rhombohedral RbMn3CrO8 (space group R-3m, No. 166) by r²SCAN+rVV10 -> shear modulus 34 GPa, Young's modulus 86 GPa
orthorhombic UO2Br2 (space group Pnma, No. 62) by r²SCAN -> ΔE_f -2.38 eV atom⁻¹; vs expt.: UO2Br2 (phase not stated): formation enthalpy = -1137.4 kJ/mol (298.15 K, solution calorimetry)
cubic NaEuW2O6 (space group Fm-3m, No. 225) by r²SCAN -> density 8.75 g/cc, ΔE vs. competing phases 101 meV/atom, cohesion energy 6.06 eV atom⁻¹, total DOS at the Fermi energy 0.27 per eV per atom
rhombohedral Tl3SbS3 (space group R3m, No. 160) by DD-RSH-CAM with spin-orbit coupling -> calculated band gap 1.65 eV; vs expt.: band gap = 1.8 eV
Na3Fe5O9 (space group P1) by r²SCAN+U -> density 3.45 g/cc, ΔE vs. competing phases 82 meV/atom
cubic GdAg6In (space group Fm-3m, No. 225) by r²SCAN -> ΔE_f 0.01 eV atom⁻¹
hexagonal Nb3Co3Be2P (space group P-6, No. 174) by r²SCAN -> cell volume per atom 12.3 Å^3/atom
rhombohedral NaHoS2 (space group R-3m, No. 166) by r²SCAN -> density 4.70 g/cc, ΔE vs. competing phases -167 meV/atom